Relaxed structures from a DFT study of Nb on Mo's site beside P on S's site in free-standing monolayer 2H-MoS2

They can include metastable forms and reference structures, such as a clean host or a free molecule. Learned potentials proposed many of the starting structures, and made any amorphous part.

A slab (Mo35NbPS71, charge +2), relaxed in r2SCAN+rVV10:
108
Lattice="19.0338 0 0 -9.5169 16.4837 0 0 0 19" pbc="T T F"
S 6.353 1.834 7.946
S 9.516 1.83 7.937
S 12.679 1.835 7.945
S -1.59 4.626 7.933
S 1.592 4.626 7.93
S 4.762 4.573 7.94
S 7.929 4.579 7.936
S 11.105 4.579 7.937
S 14.271 4.574 7.942
S -3.173 7.343 7.93
S 0 7.344 7.93
S 3.174 7.344 7.929
S 6.352 7.325 7.929
S 9.517 7.318 7.93
S 12.684 7.327 7.931
S -4.753 10.066 7.927
S -1.587 10.084 7.925
S 1.587 10.083 7.924
S 4.753 10.067 7.925
S 7.928 10.069 7.931
S 11.108 10.068 7.932
S -6.332 12.805 7.944
S -3.159 12.819 7.932
S -0.001 12.82 7.929
S 3.158 12.82 7.93
S 6.332 12.804 7.942
S 9.517 12.811 7.943
S 7.869 15.548 7.949
S -4.727 15.555 7.947
S -1.581 15.571 7.938
S 1.58 15.57 7.937
S 4.726 15.556 7.947
S 3.168 1.824 7.973
S 15.863 1.824 7.969
S 0.001 1.874 7.956
S -7.869 15.549 7.955
Mo 6.359 0.002 9.503
Mo 9.518 -0.001 9.497
Mo 12.672 0.005 9.501
Mo 4.762 2.74 9.504
Mo 11.092 2.748 9.499
Mo 14.273 2.739 9.504
Mo -1.585 2.818 9.511
Mo 1.582 2.824 9.515
Mo 7.939 2.751 9.499
Mo -3.186 5.518 9.49
Mo 0.004 5.521 9.494
Mo 3.186 5.52 9.489
Mo 6.343 5.499 9.492
Mo 9.519 5.492 9.493
Mo 12.689 5.503 9.493
Mo -4.758 8.242 9.488
Mo 4.763 8.242 9.486
Mo 7.935 8.241 9.488
Mo 11.097 8.238 9.489
Mo -1.586 8.263 9.487
Mo 1.585 8.26 9.486
Mo -6.331 10.974 9.491
Mo -3.172 10.988 9.488
Mo 0.002 10.99 9.487
Mo 3.169 10.992 9.487
Mo 6.33 10.971 9.489
Mo 9.519 10.977 9.491
Mo -7.917 13.711 9.503
Mo -4.738 13.72 9.499
Mo -1.577 13.736 9.493
Mo 1.574 13.733 9.492
Mo 4.74 13.719 9.497
Mo 7.916 13.713 9.501
Nb 9.511 16.439 9.541
Mo -6.284 16.459 9.522
Mo 6.286 16.46 9.519
P 0.002 1.889 11.017
S -3.172 7.349 11.048
S 3.174 7.35 11.046
S 6.35 7.33 11.048
S 9.516 7.322 11.049
S 12.684 7.331 11.049
S 0.001 7.353 11.048
S -1.586 10.084 11.048
S 1.587 10.083 11.048
S 4.751 10.065 11.048
S 7.925 10.066 11.047
S 11.109 10.065 11.048
S 6.324 12.791 11.048
S 3.177 1.829 11.057
S 6.36 1.835 11.06
S 9.516 1.83 11.06
S 12.673 1.835 11.06
S 15.856 1.828 11.055
S -1.597 4.647 11.061
S 4.763 4.587 11.052
S 7.929 4.586 11.052
S 11.104 4.585 11.052
S 14.271 4.586 11.052
S 1.602 4.651 11.064
S -4.751 10.064 11.051
S -6.325 12.791 11.051
S -3.153 12.811 11.054
S 0 12.813 11.052
S 3.154 12.812 11.053
S 9.515 12.797 11.053
S -7.855 15.521 11.074
S -4.709 15.541 11.069
S 4.71 15.542 11.065
S 7.853 15.519 11.076
S -1.576 15.564 11.058
S 1.576 15.563 11.056

A slab (Mo35NbPS71, charge +1, net moment 1 μB), relaxed in r2SCAN+rVV10:
108
Lattice="19.0338 0 0 -9.5169 16.4837 0 0 0 19" pbc="T T F"
S 6.352 1.833 7.946
S 9.517 1.832 7.938
S 12.681 1.832 7.945
S -1.588 4.624 7.935
S 1.588 4.626 7.933
S 4.761 4.576 7.94
S 7.931 4.578 7.936
S 11.103 4.579 7.937
S 14.274 4.577 7.942
S -3.175 7.343 7.931
S 0 7.348 7.929
S 3.174 7.342 7.929
S 6.349 7.325 7.93
S 9.518 7.321 7.931
S 12.686 7.325 7.932
S -4.753 10.069 7.929
S -1.587 10.083 7.927
S 1.585 10.084 7.926
S 4.753 10.069 7.927
S 7.929 10.069 7.933
S 11.105 10.069 7.935
S -6.329 12.803 7.946
S -3.161 12.819 7.934
S 0 12.822 7.931
S 3.16 12.818 7.932
S 6.329 12.804 7.944
S 9.518 12.815 7.947
S -4.727 15.557 7.949
S -1.579 15.569 7.938
S 1.578 15.569 7.938
S 4.728 15.558 7.949
S 3.174 1.819 7.97
S 15.858 1.821 7.967
S 0.001 1.874 7.953
S -7.871 15.545 7.955
S 7.871 15.543 7.951
Mo 6.362 0.001 9.502
Mo 9.516 0.001 9.497
Mo 12.67 0.001 9.501
Mo 4.763 2.743 9.502
Mo 7.937 2.749 9.498
Mo 11.096 2.749 9.498
Mo 14.27 2.741 9.502
Mo -1.589 2.811 9.508
Mo 1.586 2.815 9.51
Mo -3.182 5.521 9.49
Mo 0.001 5.529 9.493
Mo 3.183 5.52 9.488
Mo 6.345 5.498 9.491
Mo 9.517 5.494 9.492
Mo 12.688 5.498 9.493
Mo -4.76 8.245 9.489
Mo 4.76 8.244 9.486
Mo 7.933 8.239 9.488
Mo 11.101 8.238 9.489
Mo -1.587 8.26 9.488
Mo 1.587 8.26 9.486
Mo -6.332 10.973 9.492
Mo -3.169 10.989 9.49
Mo 0 10.993 9.488
Mo 3.169 10.989 9.488
Mo 6.333 10.972 9.49
Mo 9.517 10.98 9.493
Mo -7.913 13.708 9.505
Mo -4.739 13.722 9.5
Mo -1.578 13.735 9.494
Mo 1.578 13.735 9.493
Mo 4.738 13.721 9.498
Mo 7.913 13.709 9.503
Nb 9.515 16.44 9.54
Mo -6.287 16.461 9.521
Mo 6.291 16.462 9.519
P 0.002 1.895 11.007
S 4.762 4.588 11.049
S 14.273 4.587 11.05
S -3.174 7.348 11.047
S 3.175 7.348 11.045
S 6.347 7.329 11.046
S 9.517 7.324 11.047
S 12.686 7.328 11.047
S 0.001 7.357 11.048
S -1.585 10.082 11.048
S 1.585 10.082 11.047
S 4.751 10.066 11.048
S 7.926 10.064 11.047
S 11.106 10.065 11.048
S 6.321 12.79 11.05
S 3.181 1.828 11.055
S 6.357 1.835 11.058
S 9.517 1.833 11.057
S 12.675 1.834 11.057
S 15.852 1.828 11.055
S -1.596 4.643 11.057
S 1.597 4.647 11.058
S 7.931 4.584 11.05
S 11.102 4.584 11.051
S -4.751 10.066 11.051
S -6.322 12.79 11.053
S -3.155 12.811 11.055
S 0.001 12.816 11.051
S 3.155 12.81 11.053
S 9.517 12.8 11.054
S -7.857 15.519 11.074
S -4.709 15.545 11.068
S 4.711 15.545 11.064
S 7.856 15.517 11.074
S -1.574 15.563 11.057
S 1.574 15.563 11.056

A slab (Mo35NbPS71, charge +1, net moment 3 μB), relaxed in r2SCAN+rVV10:
108
Lattice="19.0338 0 0 -9.5169 16.4837 0 0 0 19" pbc="T T F"
S 6.351 1.832 7.946
S 9.517 1.832 7.943
S 12.683 1.832 7.946
S 0 1.881 7.929
S -1.587 4.616 7.932
S 1.587 4.616 7.932
S 4.762 4.581 7.942
S 7.933 4.578 7.942
S 11.102 4.578 7.942
S 14.272 4.581 7.942
S -3.174 7.338 7.938
S 0 7.344 7.938
S 3.175 7.338 7.938
S 6.345 7.325 7.938
S 9.517 7.323 7.94
S 12.689 7.325 7.938
S -4.753 10.071 7.939
S -1.584 10.08 7.937
S 1.584 10.08 7.937
S 4.753 10.071 7.939
S 7.93 10.068 7.94
S 11.104 10.068 7.94
S -6.323 12.802 7.94
S -3.164 12.819 7.942
S 0 12.823 7.94
S 3.164 12.819 7.941
S 6.324 12.802 7.94
S 9.517 12.82 7.95
S -7.879 15.542 7.935
S 7.88 15.542 7.935
S -4.733 15.561 7.945
S -1.579 15.567 7.943
S 1.579 15.567 7.943
S 4.733 15.562 7.944
S 3.18 1.824 7.955
S 15.854 1.824 7.955
Mo 6.36 -0.001 9.504
Mo 9.517 0.002 9.502
Mo 12.675 -0.001 9.504
Mo 4.763 2.75 9.501
Mo 7.934 2.747 9.502
Mo 11.1 2.747 9.502
Mo 14.271 2.75 9.501
Mo -1.591 2.793 9.499
Mo 1.592 2.793 9.499
Mo -3.176 5.509 9.494
Mo 0 5.519 9.496
Mo 3.177 5.509 9.495
Mo 6.348 5.497 9.498
Mo 9.517 5.495 9.499
Mo 12.686 5.497 9.498
Mo -4.759 8.245 9.497
Mo 4.759 8.245 9.497
Mo 7.929 8.238 9.497
Mo 11.106 8.238 9.497
Mo -1.588 8.253 9.496
Mo 1.589 8.253 9.496
Mo -6.339 10.977 9.498
Mo -3.167 10.988 9.498
Mo 0 10.993 9.498
Mo 3.167 10.988 9.498
Mo 6.34 10.977 9.498
Mo 9.517 10.985 9.497
Mo -7.898 13.706 9.499
Mo -4.746 13.73 9.502
Mo -1.581 13.735 9.501
Mo 1.582 13.735 9.501
Mo 4.747 13.73 9.502
Mo 7.898 13.706 9.499
Nb -9.517 16.481 9.511
Mo -6.304 16.467 9.51
Mo 6.304 16.467 9.51
S 9.517 12.814 11.049
S 3.175 1.83 11.053
S 6.35 1.834 11.06
S 9.517 1.833 11.061
S 12.684 1.834 11.06
S 15.859 1.83 11.053
P 0 1.897 11.071
S -1.589 4.616 11.059
S 1.59 4.616 11.059
S 4.761 4.586 11.054
S 7.932 4.581 11.057
S 11.102 4.581 11.057
S 14.273 4.586 11.054
S -3.173 7.337 11.054
S 0 7.345 11.054
S 3.174 7.337 11.054
S 6.345 7.326 11.055
S 9.517 7.325 11.054
S 12.689 7.326 11.055
S -4.753 10.069 11.056
S -1.584 10.078 11.057
S 1.584 10.078 11.057
S 4.754 10.069 11.056
S 7.931 10.067 11.054
S 11.103 10.067 11.054
S -6.324 12.798 11.06
S -3.163 12.815 11.059
S 0 12.819 11.059
S 3.163 12.815 11.059
S 6.324 12.798 11.06
S -7.878 15.531 11.071
S 7.878 15.531 11.071
S -4.727 15.557 11.067
S -1.577 15.565 11.062
S 1.578 15.565 11.061
S 4.728 15.557 11.067

A slab (Mo35NbPS71), relaxed in r2SCAN+rVV10:
108
Lattice="19.0338 0 0 -9.5169 16.4837 0 0 0 19" pbc="T T F"
S 6.351 1.831 7.948
S 9.518 1.833 7.943
S 12.684 1.831 7.949
S -1.583 4.621 7.942
S 1.584 4.62 7.943
S 4.758 4.577 7.944
S 7.932 4.577 7.94
S 11.103 4.577 7.94
S 14.277 4.577 7.943
S -3.173 7.341 7.933
S 3.174 7.341 7.934
S 6.346 7.323 7.936
S 9.517 7.322 7.935
S 12.689 7.323 7.935
S 0.001 7.351 7.931
S -4.752 10.07 7.931
S -1.583 10.082 7.931
S 1.585 10.082 7.931
S 4.753 10.07 7.932
S 7.93 10.068 7.937
S 11.104 10.068 7.937
S -6.325 12.802 7.944
S -3.16 12.817 7.936
S 0.001 12.823 7.935
S 3.162 12.817 7.937
S 6.326 12.802 7.945
S 9.517 12.819 7.948
S -1.576 15.567 7.94
S 1.578 15.567 7.94
S 3.182 1.816 7.968
S 15.855 1.816 7.97
S 0 1.876 7.951
S -7.874 15.54 7.951
S 7.874 15.541 7.954
S -4.729 15.559 7.952
S 4.73 15.559 7.953
Mo 9.518 0 9.499
Mo 4.763 2.743 9.503
Mo 7.936 2.749 9.5
Mo 11.1 2.749 9.5
Mo 14.272 2.744 9.504
Mo -1.585 2.798 9.512
Mo 1.586 2.796 9.51
Mo -3.18 5.52 9.491
Mo 0 5.537 9.496
Mo 3.18 5.52 9.492
Mo 6.346 5.494 9.495
Mo 9.517 5.494 9.494
Mo 12.689 5.494 9.494
Mo -4.758 8.246 9.49
Mo 4.759 8.245 9.491
Mo 7.932 8.238 9.491
Mo 11.103 8.237 9.491
Mo -1.585 8.258 9.49
Mo 1.587 8.258 9.49
Mo -6.333 10.973 9.492
Mo -3.166 10.988 9.491
Mo 0.001 10.994 9.491
Mo 3.168 10.988 9.492
Mo 6.334 10.973 9.493
Mo 9.517 10.983 9.494
Mo -7.906 13.705 9.502
Mo -4.738 13.721 9.499
Mo -1.579 13.734 9.495
Mo 1.58 13.734 9.496
Mo 4.74 13.721 9.501
Mo 7.907 13.706 9.503
Nb 9.52 16.442 9.536
Mo -6.294 16.469 9.519
Mo -3.151 16.48 9.502
Mo 3.152 16.48 9.504
Mo 6.295 16.468 9.521
P 0 1.901 11.009
S -3.174 7.346 11.048
S 3.174 7.345 11.049
S 6.345 7.326 11.048
S 9.518 7.325 11.048
S 12.69 7.327 11.047
S -4.75 10.067 11.05
S -1.583 10.081 11.049
S 1.584 10.081 11.05
S 7.929 10.065 11.048
S 11.106 10.065 11.047
S 3.186 1.824 11.058
S 6.355 1.832 11.057
S 9.517 1.833 11.057
S 12.68 1.832 11.058
S 15.85 1.824 11.059
S -1.594 4.64 11.055
S 1.594 4.638 11.054
S 4.758 4.588 11.051
S 7.932 4.582 11.052
S 11.103 4.582 11.052
S 14.276 4.588 11.051
S 0 7.36 11.052
S 4.751 10.067 11.051
S -6.319 12.79 11.052
S -3.157 12.81 11.054
S 0 12.818 11.052
S 3.158 12.81 11.055
S 6.32 12.79 11.053
S 9.518 12.806 11.051
S -7.859 15.516 11.069
S -4.713 15.547 11.062
S 4.714 15.547 11.064
S 7.862 15.516 11.069
S -1.573 15.562 11.058
S 1.574 15.562 11.059

A slab (Mo35NbPS71, net moment 2 μB), relaxed in r2SCAN+rVV10:
108
Lattice="19.0338 0 0 -9.5169 16.4837 0 0 0 19" pbc="T T F"
S 9.517 1.832 7.946
S 12.683 1.83 7.948
S 15.844 1.822 7.944
S 0.002 1.882 7.927
S -1.583 4.604 7.948
S 1.583 4.608 7.947
S 4.76 4.582 7.945
S 7.933 4.578 7.945
S 11.101 4.578 7.944
S 14.275 4.583 7.945
S -3.172 7.336 7.944
S 0 7.345 7.942
S 3.173 7.336 7.944
S 6.344 7.325 7.944
S 9.518 7.325 7.944
S 12.691 7.325 7.944
S -4.752 10.071 7.945
S -1.584 10.078 7.945
S 1.583 10.078 7.944
S 4.753 10.071 7.944
S 7.931 10.069 7.943
S 11.104 10.07 7.945
S -6.32 12.803 7.943
S -3.165 12.818 7.947
S 0 12.822 7.945
S 3.164 12.817 7.944
S 6.321 12.802 7.941
S -7.884 15.541 7.938
S 7.883 15.537 7.931
S -1.578 15.565 7.945
S 1.578 15.565 7.944
S 4.738 15.564 7.949
S 3.187 1.819 7.953
S 6.35 1.831 7.951
S 9.519 12.824 7.955
S -4.735 15.562 7.95
Mo 9.517 -0.001 9.504
Mo 15.834 0.001 9.506
Nb 19.027 0.001 9.505
Mo 7.934 2.748 9.503
Mo 11.101 2.748 9.502
Mo 14.272 2.75 9.499
Mo 1.596 2.769 9.506
Mo 4.762 2.752 9.503
Mo 17.432 2.758 9.5
Mo -3.176 5.51 9.499
Mo 0.002 5.529 9.504
Mo 3.178 5.509 9.499
Mo 6.347 5.495 9.501
Mo 9.517 5.495 9.501
Mo 12.687 5.494 9.5
Mo -4.757 8.245 9.501
Mo 4.758 8.245 9.501
Mo 7.929 8.239 9.5
Mo 11.105 8.239 9.5
Mo -1.586 8.25 9.502
Mo 1.587 8.251 9.502
Mo -6.338 10.98 9.502
Mo -3.167 10.987 9.503
Mo 0 10.993 9.503
Mo 3.167 10.988 9.502
Mo 6.339 10.979 9.501
Mo 9.516 10.987 9.5
Mo -7.892 13.707 9.502
Mo -4.747 13.729 9.506
Mo -1.582 13.735 9.505
Mo 1.583 13.735 9.503
Mo 4.745 13.728 9.503
Mo 7.892 13.71 9.5
Mo -6.306 16.48 9.512
Mo -3.155 16.478 9.506
Mo 3.155 16.479 9.503
S 9.517 12.82 11.048
S 3.184 1.826 11.063
S 6.349 1.833 11.058
S 9.518 1.833 11.06
S 12.685 1.831 11.056
S 15.85 1.826 11.061
P 0.006 1.91 11.073
S -1.589 4.601 11.053
S 1.591 4.61 11.058
S 4.76 4.586 11.057
S 7.933 4.58 11.058
S 11.102 4.58 11.058
S 14.275 4.584 11.055
S -3.173 7.334 11.06
S 0.001 7.347 11.063
S 3.174 7.335 11.059
S 6.345 7.326 11.056
S 9.517 7.326 11.056
S 12.69 7.325 11.056
S -4.753 10.07 11.06
S -1.583 10.077 11.061
S 1.584 10.078 11.061
S 4.754 10.071 11.058
S 7.931 10.069 11.056
S 11.102 10.069 11.056
S -6.323 12.8 11.065
S -3.163 12.816 11.062
S 0.001 12.821 11.062
S 3.164 12.816 11.061
S 6.322 12.8 11.062
S -7.885 15.535 11.067
S 7.881 15.532 11.069
S -4.73 15.56 11.067
S -1.577 15.564 11.064
S 1.578 15.565 11.063
S 4.735 15.562 11.059

A slab (Mo35NbPS71), relaxed in r2SCAN+rVV10:
108
Lattice="19.0338 0 0 -9.5169 16.4837 0 0 0 19" pbc="T T F"
S 0 1.901 7.847
S 3.2 1.836 7.891
S 6.357 1.831 7.92
S 9.517 1.831 7.925
S 12.677 1.831 7.922
S 15.832 1.835 7.892
S -1.587 4.592 7.933
S 1.587 4.592 7.932
S 4.764 4.592 7.923
S 7.935 4.583 7.925
S 11.099 4.583 7.927
S 14.27 4.592 7.925
S -3.171 7.333 7.935
S 0 7.334 7.939
S 3.171 7.334 7.934
S 6.344 7.331 7.933
S 9.517 7.332 7.934
S 12.69 7.33 7.935
S -4.754 10.071 7.938
S -1.583 10.07 7.939
S 1.583 10.071 7.939
S 4.754 10.072 7.938
S 7.932 10.074 7.934
S 11.102 10.073 7.934
S -6.32 12.8 7.92
S -3.165 12.812 7.931
S 0 12.815 7.934
S 3.166 12.813 7.931
S 6.32 12.801 7.921
S 9.517 12.827 7.941
S -7.896 15.535 7.888
S 7.896 15.536 7.889
S -4.74 15.562 7.919
S -1.578 15.56 7.921
S 1.578 15.56 7.922
S 4.74 15.563 7.921
Nb 0 0.088 9.417
Mo 3.185 0.021 9.459
Mo 15.848 0.021 9.461
Mo 1.615 2.711 9.461
Mo 7.933 2.749 9.479
Mo 11.1 2.749 9.48
Mo 17.419 2.711 9.462
Mo 4.764 2.753 9.469
Mo 14.269 2.753 9.471
Mo 0 5.506 9.489
Mo 3.18 5.501 9.484
Mo 6.351 5.495 9.483
Mo 9.517 5.497 9.486
Mo 12.683 5.496 9.485
Mo 15.854 5.501 9.486
Mo -4.757 8.243 9.494
Mo -1.587 8.242 9.497
Mo 1.587 8.242 9.497
Mo 4.757 8.243 9.493
Mo 7.929 8.244 9.491
Mo 11.105 8.244 9.491
Mo -6.343 10.987 9.492
Mo -3.167 10.987 9.494
Mo 0 10.989 9.496
Mo 3.167 10.987 9.494
Mo 6.343 10.987 9.492
Mo 9.517 10.993 9.488
Mo -7.886 13.725 9.473
Mo -4.751 13.73 9.483
Mo -1.585 13.735 9.487
Mo 1.585 13.735 9.487
Mo 4.751 13.731 9.484
Mo 7.886 13.725 9.473
Mo -3.156 16.48 9.476
Mo 0 16.48 9.481
Mo 3.156 16.48 9.478
S 3.183 1.829 11.032
S 6.346 1.83 11.029
S 9.516 1.831 11.036
S 12.686 1.83 11.031
S 15.85 1.829 11.034
S -1.59 4.554 11.023
S 1.591 4.554 11.022
S 4.764 4.578 11.035
S 7.933 4.577 11.04
S 11.1 4.577 11.042
S 14.27 4.578 11.037
S 6.345 7.323 11.045
S 9.517 7.327 11.044
S 12.688 7.324 11.047
S -4.756 10.073 11.05
S 4.756 10.073 11.049
S 7.934 10.076 11.047
S 11.1 10.077 11.048
S -6.329 12.817 11.049
S -3.169 12.822 11.046
S 0 12.824 11.047
S 3.169 12.822 11.046
S 6.329 12.817 11.05
S 9.517 12.843 11.025
S -7.908 15.574 11.022
S -4.755 15.578 11.026
S -1.583 15.567 11.041
S 1.582 15.567 11.042
S 4.755 15.577 11.027
S 7.909 15.574 11.023
S -3.173 7.323 11.052
S 0 7.324 11.053
S 3.174 7.322 11.05
S -1.584 10.073 11.054
S 1.585 10.073 11.053
P 0 1.887 11.153

A slab (Mo35NbPS71, charge +1, net moment 1 μB), relaxed in HSE06:
108
Lattice="18.902 0 0 -9.451 16.3696 0 0 0 19" pbc="T T F"
S 6.309 1.82 7.947
S 9.452 1.82 7.943
S 12.593 1.821 7.95
S 4.73 4.546 7.943
S 7.877 4.546 7.939
S 11.026 4.547 7.941
S 14.172 4.546 7.947
S -1.58 4.598 7.932
S 1.579 4.597 7.93
S -3.155 7.291 7.935
S 0 7.295 7.935
S 3.155 7.29 7.932
S 6.305 7.275 7.933
S 9.452 7.271 7.934
S 12.598 7.275 7.936
S -4.721 10 7.934
S -1.575 10.012 7.932
S 1.575 10.012 7.931
S 4.722 10.001 7.932
S 7.875 9.999 7.938
S 11.028 9.998 7.94
S -6.287 12.713 7.95
S -3.141 12.729 7.94
S 0 12.734 7.936
S 3.142 12.73 7.939
S 6.288 12.714 7.949
S -1.567 15.461 7.944
S 1.568 15.462 7.945
S 3.158 1.807 7.971
S 15.743 1.809 7.973
S -0.001 1.864 7.975
S 9.451 12.724 7.952
S -7.81 15.429 7.951
S -4.691 15.447 7.95
S 4.692 15.448 7.952
S 7.81 15.429 7.952
Mo 6.318 0.001 9.499
Mo 9.451 0.002 9.494
Mo 12.584 0.002 9.5
Mo 4.734 2.727 9.498
Mo 7.882 2.73 9.493
Mo 11.02 2.73 9.495
Mo 14.167 2.727 9.501
Mo -1.597 2.813 9.505
Mo 1.594 2.813 9.502
Mo -3.16 5.481 9.488
Mo 0 5.484 9.489
Mo 3.16 5.479 9.485
Mo 6.303 5.461 9.486
Mo 9.451 5.457 9.487
Mo 12.598 5.461 9.489
Mo -4.728 8.188 9.485
Mo -1.577 8.2 9.483
Mo 1.578 8.2 9.482
Mo 4.729 8.188 9.482
Mo 7.878 8.18 9.484
Mo 11.024 8.18 9.485
Mo -6.29 10.896 9.49
Mo -3.147 10.911 9.487
Mo 0 10.916 9.484
Mo 3.148 10.911 9.484
Mo 6.29 10.896 9.488
Mo 9.451 10.902 9.491
Mo -4.709 13.628 9.498
Mo -1.568 13.639 9.491
Mo 1.569 13.639 9.491
Mo 4.71 13.628 9.497
Mo 7.861 13.609 9.503
Mo 11.042 13.609 9.503
Mo -6.236 16.342 9.516
Mo 6.237 16.343 9.518
Nb 9.451 16.297 9.528
S 3.164 1.816 11.042
S 6.314 1.823 11.047
S 9.45 1.821 11.045
S 12.586 1.823 11.049
S 15.738 1.817 11.046
P 0 1.885 10.966
S 4.732 4.559 11.037
S 7.877 4.553 11.037
S 11.023 4.553 11.039
S 14.169 4.56 11.041
S -3.154 7.297 11.036
S 0.001 7.304 11.034
S 3.155 7.296 11.033
S 6.303 7.278 11.033
S 9.45 7.273 11.035
S 12.598 7.278 11.036
S -4.718 9.996 11.039
S -1.572 10.01 11.036
S 1.574 10.01 11.034
S 4.719 9.996 11.036
S 7.872 9.992 11.036
S 11.029 9.992 11.037
S -6.28 12.7 11.045
S -3.135 12.721 11.042
S 0.001 12.727 11.04
S 3.136 12.72 11.041
S 6.281 12.7 11.043
S 9.451 12.708 11.046
S -1.563 15.456 11.045
S 1.563 15.455 11.045
S -1.587 4.617 11.055
S 1.588 4.616 11.053
S -7.799 15.408 11.07
S -4.676 15.437 11.059
S 4.676 15.437 11.059
S 7.799 15.407 11.07

A slab (Mo35NbPS71, charge +1, net moment 3 μB), relaxed in HSE06:
108
Lattice="18.902 0 0 -9.451 16.3696 0 0 0 19" pbc="T T F"
S 0 1.873 7.936
S -1.579 4.59 7.932
S 1.579 4.59 7.931
S -3.154 7.287 7.947
S 0 7.293 7.947
S 3.154 7.287 7.947
S 6.302 7.273 7.948
S 12.601 7.273 7.948
S -4.721 10 7.95
S -1.573 10.01 7.946
S 1.573 10.01 7.946
S 4.721 10 7.949
S 7.876 9.996 7.949
S 11.027 9.995 7.949
S -6.274 12.71 7.945
S 6.274 12.71 7.945
S -7.82 15.432 7.949
S 7.82 15.431 7.948
S 3.157 1.814 7.969
S 6.307 1.821 7.958
S 9.451 1.82 7.955
S 12.595 1.821 7.958
S 15.744 1.814 7.969
S 4.731 4.549 7.952
S 7.878 4.546 7.954
S 11.024 4.546 7.954
S 14.171 4.55 7.952
S 9.451 7.271 7.951
S -3.141 12.73 7.953
S 0 12.735 7.951
S 3.141 12.731 7.953
S 9.451 12.732 7.964
S -4.696 15.454 7.953
S -1.568 15.461 7.955
S 1.568 15.461 7.955
S 4.696 15.454 7.953
Nb -0.001 0.006 9.517
Mo 6.314 -0.001 9.507
Mo 9.451 0.003 9.506
Mo 12.588 -0.001 9.507
Mo 4.732 2.734 9.504
Mo 7.88 2.728 9.506
Mo 11.022 2.728 9.506
Mo 14.17 2.733 9.505
Mo -1.577 2.794 9.496
Mo 1.576 2.794 9.496
Mo -3.155 5.471 9.495
Mo 0.001 5.474 9.494
Mo 3.155 5.471 9.495
Mo 6.303 5.46 9.501
Mo 9.451 5.456 9.502
Mo 12.599 5.46 9.501
Mo -4.727 8.185 9.498
Mo -1.577 8.197 9.496
Mo 1.577 8.197 9.496
Mo 4.728 8.185 9.498
Mo 7.873 8.18 9.499
Mo 11.029 8.18 9.499
Mo -6.296 10.902 9.5
Mo -3.145 10.911 9.5
Mo 0 10.916 9.499
Mo 3.145 10.911 9.5
Mo 6.296 10.902 9.5
Mo 9.451 10.906 9.499
Mo -7.828 13.601 9.502
Mo -4.715 13.636 9.505
Mo -1.569 13.641 9.504
Mo 1.569 13.641 9.504
Mo 4.715 13.636 9.504
Mo 7.828 13.601 9.502
Mo -6.25 16.35 9.513
Mo 6.25 16.349 9.513
S 3.148 1.821 11.042
S 15.754 1.821 11.042
S 4.728 4.556 11.049
S 14.174 4.556 11.05
S -3.151 7.286 11.047
S 0 7.291 11.044
S 3.152 7.286 11.046
S 9.451 7.274 11.048
S -4.72 9.998 11.049
S 4.72 9.998 11.049
S 7.876 9.995 11.048
S 11.026 9.995 11.048
S 9.451 12.726 11.039
S 6.306 1.823 11.056
S 9.451 1.821 11.057
S 12.596 1.823 11.056
P 0.001 1.884 11.069
S 7.877 4.55 11.052
S 11.025 4.55 11.052
S -1.577 4.588 11.056
S 1.577 4.589 11.057
S 6.301 7.275 11.05
S 12.601 7.275 11.05
S -1.572 10.007 11.05
S 1.573 10.007 11.05
S -6.274 12.705 11.059
S -3.14 12.726 11.052
S 0 12.73 11.053
S 3.14 12.726 11.052
S 6.274 12.705 11.059
S -7.818 15.418 11.064
S -4.691 15.449 11.065
S 4.691 15.449 11.064
S 7.818 15.418 11.064
S -1.566 15.458 11.057
S 1.566 15.458 11.057
